DFT results

PBE0 predicts that the aluminum-fluorine pair (Al$_{\mathrm{Sc}}$–F$_{\mathrm{O}}$) in bixbyite Sc$_2$O$_3$ has an E(0/1+) - E$_{VBM}$ of 5.74 eV and an acceptor ionization energy (1-/0) of 5.79 eV.
DFT-HSE06 predicts that indium on the sulfur site (In$_{\mathrm{S}}$) in spinel In$_5$AgS$_8$ (Wyck. 16e, frac. coords [0.38, 0.38, 0.38]) (remark: further charges may be stable) has an E(2+/3+) - E$_{VBM}$ of 0.85 eV, an E$_{CBM}$ - E(2+/3+) of 0.10 eV, an E(1+/2+) - E$_{VBM}$ of 0.90 eV, an E$_{CBM}$ - E(1+/2+) of 0.05 eV, an E(0/1+) - E$_{VBM}$ of 0.94 eV and a donor ionization energy (0/1+) of 0.01 eV.
DD-RSH-CAM gives substitutional lithium on the cadmium site (Li$_{\mathrm{Cd}}$) in Cd$_3$Te$_2$Se (Cc, #9) (4a (0, 0.08, 0)) an acceptor ionization energy (1-/0) of 0.05 eV and an E$_{CBM}$ - E(1-/0) of 1.82 eV.
DFT-r2SCAN gives the nitrogen-nitrogen pair (N$_{\mathrm{C}}$–N$_{\mathrm{C}}$) in cubic diamond (C) an E(0/1+) - E$_{VBM}$ of 0.86 eV.
DFT-HSE06 predicts that the sulfur-zirconium pair (S$_{\mathrm{O}}$–Zr$_{\mathrm{Hf}}$) in monoclinic HfO$_2$ (P2$_1$/c, #14) (remark: S_O–Zr_Hf(+6) has rearranged away from the named sites; S_O–Zr_Hf(+6) may not be converged) has an E(4+/6+) - E$_{VBM}$ of 0.93 eV and an E$_{CBM}$ - E(4+/6+) of 4.76 eV.
DD-RSH-CAM gives a hydrogen interstitial defect (H$_{\mathrm{i}}$) in AlCuBr$_4$ (P$\bar{4}$2c, #112) an E(0/1+) - E$_{VBM}$ of 2.43 eV, a donor ionization energy (0/1+) of 3.68 eV, an acceptor ionization energy (1-/0) of 3.74 eV and an E$_{CBM}$ - E(1-/0) of 2.38 eV.
r2SCAN with HSE06 band edges predicts that substitutional oxygen on the phosphorus site (O$_{\mathrm{P}}$) in CuAu-ordered In$_{0.5}$Ga$_{0.5}$P (remark: further charges may be stable) has an E(1-/1+) - E$_{VBM}$ of 1.02 eV and an E$_{CBM}$ - E(1-/1+) of 0.73 eV.
DFT-HSE06 predicts that cadmium on the silver site (Cd$_{\mathrm{Ag}}$) in GaCd$_2$AgS$_4$ (I$\bar{4}$2m, #121) has an E(0/1+) - E$_{VBM}$ of 2.07 eV and a donor ionization energy (0/1+) of 0.03 eV.